Simulation summary

PBEsol ΔSCF on r2SCAN+rVV10 geometries predicts that a C atom (in C8H21HfN2O; bonded to 2 H, N and C; one of 4 alike) of the adsorbed product of the step O-Hf(NEt2)3* + H2O → O-Hf(NEt2)2(OH)* + HNEt2 (earlier: Hf(NEt2)4 binds at O-H and loses NEt2 as HNEt2) on α-cristobalite SiO2(101) with 4.9 single silanols per nm² (coverage 0.61 per nm²) (remark: not checked against measurements; the product may have lower forms) has a core-level C 1s binding-energy shift (relative to C bonded to 2 H, N and C in gaseous Hf(NEt2)4, a mean over 8 such atoms) of -0.14 eV. r2SCAN ΔSCF on r2SCAN+rVV10 geometries predicts that a C atom (in C2H6Al; bonded to 3 H and Al; C-Al 1.99 Å) of the adsorbed product of the step O-H* + AlMe3 → O-AlMe2* + CH4 on O-terminated TiN(111) (1 ML of O on the sites of the next N layer, with H on one third of the O atoms) (θ = 1.08 nm⁻²) (remark: not checked against measurements; an idealized termination; the product may have lower forms; the hole is probably overscreened in this small cell) has a C 1s CLS (reference: C bonded to 3 H and Al in TMAl gas, WF of the adsorbate-free surface added) of -1.94 eV and a final-state (screening) part of the C 1s shift (relative to C bonded to 3 H and Al in gaseous AlMe3, after adding the adsorbate-free surface's work function) of -1.46 eV. r2SCAN ΔSCF on r2SCAN+rVV10 geometries gives a C atom (bonded to 3 H and C) of intact adsorbed EtOH on (001) facet of monoclinic-phase HfO₂, fluorinated to 7.6 bridging F per nm² (θ = 0.95 nm⁻²) (remark: not checked against measurements; one of several forms of this termination; the surface is metastable, as it has a lower form) a ΔBE(C 1s) relative to the C bonded to 3 H and C in gaseous C2H5OH of 0.22 eV, an initial-state part of the C 1s shift (relative to C bonded to 3 H and C in gaseous EtOH) of 1.19 eV and a final-state (screening) part of the C 1s shift (relative to C bonded to 3 H and C in gaseous EtOH) of -0.97 eV. HSE06 ΔSCF on r2SCAN+rVV10 geometries gives a C atom (bonded to 2 F and 2 C; C-F 1.31 to 1.42 Å, C-C 1.57 Å) of intact adsorbed octafluorocyclobutane on adsorbate-free β-Si₃N₄(0001) (θ = 0.67 nm⁻²) (remark: not checked against measurements; the surface is metastable, as it has a lower form; at best metastable, as a reacted form is lower; less sure, as electrons probably drifted into a level that the hole pulls down) a core-level C 1s binding-energy shift (relative to C bonded to 2 F and 2 C in gaseous C4F8) of -0.23 eV.